DFT results

Q: What does ωB97M-V without VV10//ωB97X-D3(BJ) give for gaseous TeO2Cl (name: chlorodioxotellurium) (remark: not checked against measurements)?
A: The electronic contribution to the mean static polarizability is 9.11 Å^3.

Task: estimate the ωB97M-V without VV10//ωB97X-D3(BJ) result for gaseous Sb(iPr)Cl2 (name: dichloro(isopropyl)antimony) (remark: not checked against measurements).
Answer: electronic contribution to the mean static polarizability 16.0 Å^3